amorphous InGaO_x (In/Ga = 2/1), O atom (bonded to 3 In and 1 Ga; 3.84 Å from the defect) at an O vacancy holding two H (charge 0; as two H on metals; the missing O was bonded to 2 In and 2 Ga; nearest metals In at 1.9 Å, Ga at 2.1 Å, In at 2.1 Å, Ga at 2.9 Å and Ga at 3.4 Å) / LAK on r2SCAN geometries (remark: such values missed their lab check; a learned potential made the glass; includes a lasting rearrangement of the glass) / C_Q(¹⁷O): -2.41 MHz
amorphous GaZnO_x (Ga/Zn = 2/1), O atom (bonded to 2 Ga and 1 Zn; to 2 Ga and 2 Zn without the defect; 2.76 Å from the defect) at an O vacancy holding two H (charge 0; as two H on metals; the missing O was bonded to 2 Ga and 2 Zn; nearest metals Ga at 2.2 Å, Ga at 2.4 Å, Zn at 2.5 Å, Zn at 2.6 Å and Ga at 3.6 Å) / r2SCAN (remark: such values missed their lab check; a learned potential made the glass) / C_Q(¹⁷O): -3.52 MHz / quadrupole asymmetry parameter η: 0.58